compound  system  lab value  method  remark  mean high-frequency relative permittivity  polarization-averaged long-wavelength refractive index
α-Li3N  biaxial ε∥ = +2.4%, (0001) plane  unstrained Li3N (P6/mmm): refractive index = 2.12 (at 589 nm)  PBEsol  doubtful  5.990  2.448